DFT results

LAK on r2SCAN geometries predicts that an In atom (bonded to 6 O; 2.52 Å from the defect) at an O vacancy holding one H (charge +1; as H on metal; the missing O was bonded to 3 In; nearest metals In at 2.0 Å, In at 2.3 Å, In at 2.5 Å, Zn at 3.6 Å and In at 3.7 Å) in amorphous In-Ga-Zn-O (In:Ga:Zn = 3:1:2) (remark: such values missed their lab check, which had only other elements; a learned potential made the glass) has an indium-115 quadrupolar coupling C_Q of -245 MHz.
HSE06 on r2SCAN geometries predicts that an In atom (bonded to 6 O at 2.08 to 2.33 Å) in a-InGaZnO$_4$ model prepared by cooling at 270 K/ps (melt-quench model no. 6, without defects) (remark: such values missed their lab check, which had only other elements; a learned potential made the glass) has an indium-115 quadrupolar coupling C_Q of 154 MHz.
HSE06 on r2SCAN geometries predicts that an In atom (bonded to 5 O; 2.70 Å from the defect) at an O vacancy (charge +2; the missing O was bonded to 2 In and 2 Zn; nearest metals Zn at 1.8 Å, Zn at 2.1 Å, In at 2.3 Å, In at 2.7 Å and Ga at 3.3 Å) in amorphous In-Ga-Zn-O (In:Ga:Zn = 2:1:1) (remark: such values missed their lab check, which had only other elements; a learned potential made the glass; includes a lasting rearrangement of the glass) has an indium-115 quadrupolar coupling C_Q of -205 MHz.
LAK on r2SCAN geometries predicts that an In atom (bonded to 5 O; to 6 O without the defect; 2.38 Å from the defect) at an O vacancy (charge +2; the missing O was bonded to 3 In and 1 Zn; nearest metals Zn at 2.1 Å, In at 2.4 Å, In at 2.6 Å, In at 2.7 Å and Zn at 2.8 Å) in In-Zn-O in the amorphous phase (In:Zn at. ratio 1:1) (remark: such values missed their lab check, which had only other elements; a learned potential made the glass) has an indium-115 quadrupolar coupling C_Q of -123 MHz.
LAK on r2SCAN geometries predicts that an In atom (bonded to 4 O; to 5 O without the defect; 2.58 Å from the defect) at an O vacancy holding one H (charge +1; as H on metal; the missing O was bonded to 4 In; nearest metals In at 2.0 Å, In at 2.5 Å, In at 2.6 Å, In at 3.0 Å and In at 3.7 Å) in amorphous In2O3 (remark: such values missed their lab check, which had only other elements; a learned potential made the glass) has an indium-115 quadrupolar coupling C_Q of -303 MHz.
r2SCAN predicts that an In atom (bonded to 5 O at 2.07 to 2.20 Å) in amorphous In-Ga-Zn-O (In:Ga:Zn = 10:1:1) (melt-quench model no. 2, without defects) (remark: such values missed their lab check, which had only other elements; a learned potential made the glass) has an indium-115 quadrupolar coupling C_Q of -159 MHz and an electric-field-gradient (EFG) asymmetry η of 0.71.
HSE06 on r2SCAN geometries predicts that an In atom (bonded to 5 O; 3.72 Å from the defect) at interstitial H (charge -1; as H on metal; nearest metals In at 1.8 Å, In at 2.2 Å, In at 2.5 Å, In at 3.0 Å and In at 3.2 Å) in amorphous In-Ga oxide (In:Ga = 2:1) (remark: such values missed their lab check, which had only other elements; a learned potential made the glass; usually not the lowest form at this charge; includes a lasting rearrangement of the glass) has an indium-115 quadrupolar coupling C_Q of -223 MHz.
r2SCAN gives an In atom (bonded to 4 O at 1.99 to 2.11 Å) in amorphous In-Ga-Zn-O (In:Ga:Zn = 1:1:2) (melt-quench model no. 1, without defects) (remark: such values missed their lab check, which had only other elements; a learned potential made the glass) an indium-115 quadrupolar coupling C_Q of -335 MHz and an electric-field-gradient (EFG) asymmetry η of 0.27.